| Compound | Symmetry | System | Functional | Result |
|---|---|---|---|---|
| MgCd2ZnSe4 | Cm | - | hybrid DFT (HSE06) | volume per atom 26.9 A^3/atom |
| rhombohedral BiFeO3 | - | - | DFT (r2SCAN) | lowest optical phonon frequency at Γ (imaginary shown as negative) 81.46 cm⁻¹ |
| In5AlSb4As2 | #156 | - | PET-MAD-S 1.6 (machine-learned potential) | Voigt–Reuss–Hill shear modulus 22.38 GPa; E_VRH 58.12 GPa; elastic tensor component C11 78.26 GPa; elastic tensor component C12 33.85 GPa; elastic tensor component C13 27.81 GPa; elastic tensor component C33 98.20 GPa |
| Li2MgSnSe3S | #1 | - | N12 | effective mass of electrons 0.34 m0 |
| ordered Mg0.5Hg0.5Se | #115 | +3.6% (001) biaxial strain, out-of-plane dimension fixed | PET-OMat-S (machine-learned potential) | lowest optical phonon frequency at Γ (imaginary shown as negative) 42.91 cm⁻¹ |
| CdCoNiPb | #216 | - | DFT (r2SCAN) | total magnetic moment per atom 0.42 μ_B/atom |
| PtO2F2 | #2 | - | LDA+U | effective mass of electrons 1.82 m0 |
| CoPt2Pd2 | #107 | keeping the CoPt2Ni2 lattice | hybrid DFT (HSE06) | calculated Eg 0.00 eV |